DFT results

Formula; System; Theory; Remark; r(Ge-F) at the TS, bond formed [Å]; Ge–Ge distance at the saddle point, bond broken by the reaction [Å]; ν_imag of the transition state (lower bound) [cm^-1]
mono-H-terminated Ge(100)-(2×1) (one H bonded to each dimer atom); "etch step (*Ge)2GeF2 + F(g) → (*Ge)GeF3 + *Ge• (F• breaking the Ge-Ge back bond; once the site has reacted with 1 HF), surface unit cell of 1.28 nm²"; r2SCAN+rVV10; "its electronic state is in doubt; the saddle covers only part of the step; the saddle may be that of another motion"; 2.25; 2.50; 135